First-principles data

When a surface Cu atom (bonded to 9 Cu, and to Al of the adsorbate; level with the adsorbate-free surface's top heavy atom; one of 3 alike) beside intact adsorbed AlCl on clean Cu(111) (surface coverage 1.14 nm⁻²) is calculated with r2SCAN+rVV10, the minimum Cu–Cu bond length is 2.48 angstrom, the d_max(Cu–Cu) is 2.57 angstrom and the Cu–Al(ads) bond length is 2.39 angstrom.
When bis(ethylcyclopentadienyl)ruthenium adsorbed on a full inhibitor layer of ethanol (bound by EtOH → C2H5O* + ½ H2; 5.7 per nm²), less one molecule per cell, on bare Ru(0001) (1.57 nm² cell) is calculated with r2SCAN+rVV10 (remark: not checked against measurements), the E_ads of the molecule (negative = bound) is -0.71 eV.
When one He atom in Zr₂Al₂O₇ in non-crystalline form (site of lowest insertion energy in one supercell, nearest atom of the unperturbed glass 2.55 Å from its center, tightest contact He–O 2.57 Å) is calculated with r2SCAN on r2SCAN+rVV10 geometries (remark: not checked against measurements; a learned potential made the glass), the insertion energy (from the gas phase, negative when bound) is 0.17 eV.
We ran r2SCAN+rVV10 on Y,Sc-codoped m-ZrO₂ (P21/c), 3.12% Y and 3.12% Sc per cation site, compensating V_O on 1.56% of O sites (fully relaxed, single Zr₃₀YScO₆₃ SQS) and found that its ⟨Z*⟩ of Y is 3.98 e, its ⟨Z*⟩ of Zr is 5.27 e, its ⟨Z*⟩ of Sc is 3.80 e and its ⟨Z*⟩ of O is -2.63 e.
When an O atom (bonded to 1 In, 1 Ga and 1 Zn; 2.55 Å from the defect) at an O vacancy holding one H (charge -1; as H on metal; the missing O was bonded to 1 Ga and 2 Zn; nearest metals Zn at 1.9 Å, Ga at 2.0 Å, Zn at 2.1 Å, Ga at 2.6 Å and Zn at 2.9 Å) in amorphous InGaZnO4 is calculated with HSE06 on r2SCAN geometries (remark: such values missed their lab check; a learned potential made the glass; metals trap two of the electrons, and in HSE06 such forms are almost never as stable as charge +1; includes a lasting rearrangement of the glass), the ¹⁷O quadrupole coupling constant (C_Q) is 4.82 MHz.
When a Ga atom (bonded to 5 O; 3.75 Å from the defect) at interstitial H (charge -1; as a hydroxyl; nearest metals In at 2.5 Å, Zn at 2.5 Å, In at 2.9 Å, Zn at 3.0 Å and In at 3.2 Å) in non-crystalline In–Ga–Zn oxide with [In]:[Ga]:[Zn] = 2:2:1 is calculated with DFT (r2SCAN) (remark: such values missed their lab check; a learned potential made the glass; metals trap two of the electrons, and in HSE06 such forms are almost never as stable as charge +1; includes a lasting rearrangement of the glass), the nuclear quadrupole coupling constant C_Q of ⁷¹Ga is 12.4 MHz and the η_Q is 0.26.
When AlH(N(CH₃)₂)2 on the Al/Ni-terminated NiAl(110) surface is calculated with r2SCAN+rVV10//rev-vdW-DF2 (remark: the same calculation in rev-vdW-DF2 missed its lab check), the adsorption energy (negative values indicate binding) is -3.06 eV and the formation energy relative to Al(s), CH₄(g), NH₃(g) and H₂(g) is 1.16 eV.
When the Si-N cleavage reaction in the SiN_x wet etch by aqueous H₃PO₄ (model cluster Si(OH)₂F-NHSiH₃) (1 M etchant, 3 more waters treated explicitly, associative channel) is calculated with r2SCAN-D4/SMD//B3LYP-D4 (remark: this method missed its lab check), the G(product complex) − G(separated reactants) at 25 °C is -38.1 kJ mol⁻¹.
When Si-Si bond cleavage in SiH₂(OH)-SiF₃ (a cluster model of silicon) by HF₂⁻ in aqueous solution (1 M etchant, 3 more waters treated explicitly, associative channel) is calculated with ωB97M-V/SMD//B3LYP-D4 (remark: this method missed its lab check; in ωB97M-V/SMD it lies below a neighboring minimum, so is no barrier from that side), the ΔG‡ of TS4 (H transfer) measured from the separated reactants at 25 °C is -18.3 kJ mol⁻¹.
We ran B2GP-PLYP-D3(BJ)//ωB97X-D3(BJ) on the gas-phase dissociative electron attachment e⁻ + SiH3(CH2Ph) → SiH3⁻ + CH2Ph (remark: not checked against measurements; spin-contaminated) and found that its thermochemical onset at 0 K is 2.06 eV.
We ran r2SCAN+rVV10//rev-vdW-DF2 on cleavage of CH₂CO* into CH₂* and CO* on MnP-type RhSi(011) terminated by Si (axis convention b < a < c) (remark: not checked against measurements) and found that its reaction energy with each species adsorbed separately is 0.35 eV.
We ran ωB97X-D3(BJ) on gaseous c-C4F8O⁻ (doublet, much stretched, anion of: octafluorotetrahydrofuran) and found that its ZPE correction is 1.341 eV.
We ran DFT (PBEsol) on the band of the rock of NH2 bonded to Si (the lower in wavenumber of 2 such; 2 modes per cell) at the reacting site after the step N-H* + SiMe3(NMe2) → N-SiMe2(NMe2)* + CH4 on β-phase Si₃N₄ (0001) surface with areal densities of 6.0 NH₂/nm² and 6.0 NH/nm² (A_cell = 1.5 nm²) (remark: not checked against measurements; the product may have lower forms; less sure, as it couples to atoms that were held) and found that its integrated IR absorption intensity per cell, polarised along the surface normal is 1.7 km/mol.
We ran DFT (r2SCAN) on a Zn atom (bonded to 4 O at 1.95 to 2.07 Å) in amorphous In-Zn-O with In:Zn = 1:1 (no defects, quench #2) (remark: such values missed their lab check; a learned potential made the glass; the sign means little, as η is near 1) and found that its ⁶⁷Zn quadrupolar coupling constant C_Q is 17.3 MHz and its η_Q is 0.94.
We ran r2SCAN+rVV10 on the reaction O(surface) + F2(g) → 2 F(surface) + 1/2 O2(g) on initially bare α-Al₂O₃(0001) with 2.9 × 10¹⁴ O atoms/cm² each replaced by 2 F (A = 1.37 nm² per surface cell) (remark: not checked against measurements) and found that its mean energy change of the reaction on going from zero to this coverage is -6.10 eV.
We ran hybrid DFT (HSE06) on Te substituting for Ga in free-standing monolayer GaTe and found that its highest thermodynamically stable charge state is 1 e and its most negative thermodynamically stable charge is -1 e.
We ran r2SCAN-D4/SMD//B3LYP-D4 on the oxidation of the Si-Si bond in the silicon cluster model SiHF₂-SiH₃ by H₂O₂ in aqueous solution (3 more waters included explicitly, 1 mol dm⁻³ etchant, oxidation proceeds stepwise) (remark: this method missed its lab check) and found that its relative Gibbs energy of the pre-reactive complex (25 °C, separated reactants as zero) is 23.6 kJ mol⁻¹, its ΔG_TS1 referenced to the separate reactants (Si–O bond making and H transfer, T = 25 °C) is 21.7 kJ mol⁻¹, its G(adduct intermediate) − G(separated reactants) at 25 °C is 18.4 kJ mol⁻¹, its ΔG(TS2) vs. separated reactants (Si–O formation, Si–Si and O–O scission, H transfer, 25 °C) is 18.4 kJ mol⁻¹ and its G(product complex) − G(separated reactants) at 25 °C is -517.6 kJ mol⁻¹.
We ran DFT (r2SCAN) on tetragonal (P42/nmc) HfO2 with Ce on 6.25% of the cation sites (stress-free, one quasi-random Hf30Ce2O64 cell) (remark: the same calculation in r2SCAN+rVV10 missed its lab check; functionals disagree widely) and found that its average low-frequency dielectric constant at constant strain is 118.7, its minimum principal static dielectric constant (clamped, constant strain) is 18.3, its median principal value of the static relative permittivity tensor, constant strain is 165.1 and its largest principal static dielectric constant at fixed strain is 172.7.
We ran HSE06 ΔSCF on r2SCAN geometries on Cl on N's site in wurtzite AlN [P63mc] (charge +2, atom: N with 5 Al at 1.93 to 2.28 Å, 4.7 Å from the defect) (remark: such values missed their lab check) and found that its N 1s core-level binding energy shift from the defect-free crystal is 1.31 eV.
When an aluminum substitutional on tantalum (AlTa) in orthorhombic Ta₃N₅ (Wyckoff position 8f, coordinated by 6 N at 2.09 Å on average) is calculated with DD-RSH-CAM, the closest aluminum–nitrogen distance, charge state +2 is 1.89 angstrom, the Al off-site displacement, q = +2 is 0.60 angstrom, the closest aluminum–nitrogen distance, charge state -2 is 1.93 angstrom and the Al off-site displacement, q = -2 is 0.02 angstrom.
We ran r2SCAN+rVV10 on an F atom (bonded to Si of the surface; F-surface Si 1.62 Å; one of 2 alike) of reacted ClF3 (split into Cl (on Si) and 3 × F (on Si)) on Si0.5Ge0.5(100)-(2×1), with one H on each dimer atom (coverage 0.82 per nm²) (remark: one random arrangement of the alloy; other products may be lower) and found that its height relative to the topmost heavy atom of the surface before adsorption is 0.5 angstrom.
When Zn and Mo co-doped wurtzite AlN (6.25% and 2.08% of cation sites, respectively) (fully relaxed, single Al₄₄Zn₃MoN₄₈ SQS) is calculated with hybrid DFT (HSE06) (remark: the same calculation in r2SCAN+rVV10 missed its lab check), the high-frequency relative permittivity ε_∞ perpendicular to c is 4.37 and the ion-clamped dielectric constant parallel to c is 4.61.
When interstitial N next to interstitial O in diamond cubic Si [Fd-3m] (charge 0, spin 1/2, about Cs symmetry, nucleus: Si with 1 O at 1.64 Å, 1 N at 1.74 Å and 2 Si at 2.32 to 2.33 Å, 2.94 Å from the atom with the most spin) is calculated with DD-PBE0 on HSE06 geometries (remark: this charge is never the stable one; the isotropic part lacks core polarization), the A_iso(²⁹Si) is -31.1 MHz and the ²⁹Si anisotropic hyperfine parameter b (with A∥ = a + 2b) is -1.91 MHz.
We ran HSE06-D3(BJ) on r2SCAN+rVV10 geometries on a bilayer of MoSSe (Se-Mo-S from the bottom) on WSe2 in AbA AbA stacking (atomic planes listed from the bottom, A/B/C for anions, layers strained to share one in-plane unit cell) (remark: not checked against measurements) and found that its electrostatic potential step Δφ across the slab (vacuum above minus below) is -777.6 mV.